DFT results

Calculations on PbPd2Lu2 in P4/mbm with r²SCAN (remark: has imaginary modes) yield a most imaginary phonon frequency of -18 cm^-1 and a phonon cut-off frequency ν_max of 170 cm^-1.

With r2SCAN+U, we obtain for Sr3Co2O6 in C2/c (remark: has imaginary modes) a most imaginary phonon frequency of -81 cm^-1 and a phonon cut-off frequency ν_max of 625 cm^-1.